Calculations on an O atom (bonded to 2 In and 1 Ga; 2.78 Å from the defect) at an O vacancy (charge 0; the missing O was bonded to 1 In and 2 Ga; nearest metals In at 1.3 Å, Ga at 1.6 Å, In at 3.5 Å, Ga at 3.5 Å and Ga at 3.5 Å) in amorphous In-Ga mixed oxide with a molar In-to-Ga ratio of 1:1 with r²SCAN (remark: not checked against measurements; a learned potential made the glass; includes a lasting rearrangement of the glass; with the core hole its sign may differ) yield an initial-state O 1s binding energy relative to the average for oxygen in the defect-free film of 0.05 eV and an initial-state O 1s core-level shift (CLS) from the same atom's binding energy in the pristine structure of 0.23 eV.

With GGA-PBEsol, we obtain for the band of the Mo-O stretch of O bonded to Ge and Mo (one mode per cell) at the reacting site after the step MoO2Cl2 → MoO2Cl* + Cl* on clean germanium (100) surface with p(2×2) dimer buckling (cell covering 1.3 square nanometres) (remark: the product may have lower forms) a band position (harmonic approximation) of 686 1/cm.

Calculations on a missing Ge atom close to the SiO<sub>2</sub>/Ge(001) heterointerface (3.4 Å into the Ge from interface 1, at a site bonded to 4 Ge) with HSE (remark: one site in one model) yield a net magnetic moment (spin only) in charge state 0 of 0.00 Bohr magnetons and a R<sub>min</sub>(Ge-Ge) across the vacancy (charge 0) of 3.31 angstrom.

With LDA, we obtain for a bilayer of PtSSe (S-Pt-Se from the bottom) in AbC CbA stacking (stacking order: bottom → top, anions: uppercase) (remark: not checked against measurements) an E − E(AbC AcB) of 120.43 meV per unit cell, an interlayer spacing d (between the facing atomic planes) of 3.658 angstrom and an electrostatic potential difference (vacuum above minus vacuum below) of 1241.4 mV.